ordered ZrIn0.5Al0.5 (#123) (biaxially strained by +0.5% in the (100) plane) was studied in HISS, where its computed band gap equals 0.00 eV.
Within HSE06, W2CrFe (Fm-3m) (on the lattice of Ta2CrFe) is found to have a lowest zone-center optical phonon frequency (negative if imaginary) of 148.9 cm-1.